DFT results

r²SCAN+rVV10 run on ZnSnSbP [Cc] finished: distance to the next valence band = 0.08 eV
r2SCAN run on Tl2Ag2TeS4 [C2/m] finished: distance to the next valence band = 0.03 eV